Crystal  Space group  Method  Result
Sr₆P₃N  No. 148  r2SCAN+rVV10  shortest Sr–N bond length 2.61 Å; shortest Sr–P bond length 3.00 Å
Lu₂Si₂O₇  No. 96  DFT-r2SCAN  shortest Si–O bond length 1.62 Å; shortest Lu–O bond length 2.16 Å
Ba₂Sb₂O₂Se₃  No. 12  r2SCAN+rVV10  shortest Sb–O bond length 1.95 Å; shortest Ba–O bond length 2.61 Å; shortest Sb–Se bond length 2.84 Å
CdHg₂Te₃  No. 9  r2SCAN+rVV10  shortest Cd–Te bond length 2.82 Å; shortest Hg–Te bond length 2.82 Å